First-principles data

According to r2SCAN meta-GGA, NiP [Pbca] (r²SCAN geometry, a < c < b setting) has a product ρλ of resistivity and mean free path (constant mean free path, along a) of 28.8 ×10⁻¹⁶ Ω m², a product ρλ of resistivity and mean free path (constant mean free path, along b) of 23.2 ×10⁻¹⁶ Ω m², a product ρλ of resistivity and mean free path (constant mean free path, along c) of 28.1 ×10⁻¹⁶ Ω m² and a product ρλ of resistivity and mean free path (constant mean free path, from the conductivity's mean over directions) of 26.4 ×10⁻¹⁶ Ω m².

According to ωB97X-D3(BJ), gaseous VO(OH)⁺ (doublet, cation of: hydroxooxovanadium) has a zero-point energy of 0.447 eV.

At the PBE0-D3(BJ)//ωB97X-D3(BJ) level, the gas-phase dissociative ionization e⁻ + SnH2(thf) → SnH(thf)⁺ + H + 2 e⁻ (thf: tetrahydrofuran) (remark: not checked against measurements) shows a thermochemical threshold energy at 0 K of 8.42 eV.

According to r2SCAN meta-GGA, MoSi2 [I4/mmm] (C11b structure, in compression along [001], other stresses relaxed) (remark: past the first instability in r2SCAN) has a transverse strain (along [100], at 30% compressive strain) of 11.3 %.

According to rev-vdW-DF2, dissociation of adsorbed SiBrI₃ into SiBrI₂* and I* on Si-terminated TaSi₂(101̄2) has a Si-I distance in the transition state (breaking bond) of 2.88 Å, a magnitude of the transition state's imaginary frequency (rigid slab) of 37 cm-1, a net Bader charge on the adsorbate in the transition state of -0.40 e and a zero-point correction to the forward barrier of -0.01 eV.

At the r2SCAN molecular dynamics level, one impact of a neutral 12 eV He atom on clean Si(100)-p(2×2) with buckled dimers (incident along the normal, aimed at a point 0.1 Å from the middle of the widest gap between the top atoms, on a line that passes 2.00 Å from Si 1.4 Å below the top and 0.10 Å from Si 2.7 Å below the top, slab at 0 K, depths below the host's highest atom, negative above it) (remark: one trajectory, not a mean) shows a kinetic energy of the slab (at 79.4 fs) of 1.62 eV.

According to PBE0-D3(BJ)//ωB97X-D3(BJ), dissociative electron ionisation of an isolated Ru(PF₃)₃ molecule into Ru(PF₃)₂⁺, neutral PF₃ and 2 outgoing electrons (remark: not checked against measurements; a ground state's spin is unsure) has a thermochemical threshold energy at 0 K of 8.87 eV.

According to ωB97M-V//ωB97X-D3(BJ), gaseous PbOCl2 (name: dichlorooxolead) (remark: not checked against measurements; not a one-electron transition, so may not be a spectrum's first strong band) has an anion vertical detachment energy of 4.74 eV.

According to r2SCAN ΔSCF, an O–O defect pair (Oᵢ–Oᵢ) in ordered Hf₀.₅Zr₀.₅O₂ [Pc] (polar orthorhombic phase, Hf and Zr in alternate (001) planes, charge +2, on the O site with 2 Hf at 2.04 to 2.13 Å and 1 Zr at 2.17 Å and the O site with 2 Zr at 2.04 to 2.16 Å and 1 Hf at 2.13 Å, atom: O with 1 O at 1.47 Å, 1 Hf at 2.04 Å and 1 Zr at 2.19 Å, part of the defect) (remark: such values missed their lab check) has a core-level O 1s binding-energy shift (relative to the mean over O's sites in the perfect crystal) of 2.70 eV, an initial-state part of the O 1s shift (relative to the mean over O's sites in the perfect crystal) of 2.60 eV and a final-state (screening) part of the O 1s shift (relative to the mean over O's sites in the perfect crystal) of 0.10 eV.

At the RPBE//rev-vdW-DF2 level, W–ligand bond cleavage in W(CH₃C(CH₂)(CH₃)N)((CH₃)₃CN)* yielding W((CH₃)₃CN)* + CH₃C(CH₂)(CH₃)N* on W(110) (remark: a ligand is bound by another atom than usual) shows an activation barrier from the adsorbed reactant of 0.40 eV.

According to r2SCAN+rVV10, an isolated Al₂O₃(001) slab of 6 cation layers built from the θ phase (C2/m) (indexed on a 11.8 × 2.9 × 5.6 Å cell, 2×1 cell, with 1 × (3 O replaced by 2 N) on each face per 34 Å² cell) (remark: not checked against measurements) has a mean bond length of N bound to 4 cations (at the surface) of 1.91 Å, a mean Bader charge of N bound to 4 cations (at the surface) of -2.40 e, a mean bond length of O bound to 2 cations (at the surface) of 1.78 Å, a mean Bader charge of O bound to 2 cations (at the surface) of -1.61 e, a mean bond length of O bound to 3 cations (at the surface) of 1.87 Å and a mean Bader charge of O bound to 3 cations (at the surface) of -1.67 e.

According to r2SCAN+rVV10, the reaction O-H* + HfCp2Cl2 → O-Hf(C5H5)Cl2* + CpH (HfCp2Cl2 = dichlorobis(cyclopentadienyl)hafnium) at a full inhibitor layer of bis(dimethylamino)dimethylsilane (bound by SiMe2(NMe2)2 + H* → SiC4H12N* + C2H7N; 2.1 per nm²), less one molecule per cell, on amorphous SiO2 with 4.1 OH per nm² (1.45 nm² cell) (remark: not checked against measurements; one patch of a glass that a learned potential made; the reference layer relaxed to a lower form; the slab has a lower form) has a transition-state energy (relative to the separated reactants) of 0.65 eV, an activation barrier (from the adsorbed state) of 1.51 eV, a shift of the transition-state energy by the inhibitor (inhibited less uninhibited surface, each at its best site) of 0.57 eV, a reaction energy (from the separated reactants to the adsorbed products) of -0.77 eV and a reaction energy (from the separated reactants to the separated products) of -0.34 eV.

According to r2SCAN meta-GGA, a Ni interstitial in ZrB₂ [P6/mmm] (remark: not checked against measurements; may not be converged with the cell's size; it pushes an atom of B off its site) has a solution energy (against bulk Ni) of 5.61 eV.

According to r2SCAN+rVV10//rev-vdW-DF2, hydrogen adatom on phosphorus-precovered iridium (111) (5.0 × 10¹⁴ P atoms/cm²) (lateral cell area: 1.61 nm²) (remark: the same calculation in rev-vdW-DF2 missed its lab check on clean surfaces; the clean surface's cell may differ in width) has a change in adsorption energy from the clean surface (positive if weaker) of 0.12 eV.

At the ωB97X-D3(BJ) level, gaseous GeMe2F2 (name: difluorodimethylgermane) shows a zero-point energy of 2.137 eV.

At the ωB97X-D3(BJ) level, gaseous SbH2(NHMe) (name: dihydrido(methylamido)antimony) shows a zero-point energy of 1.860 eV.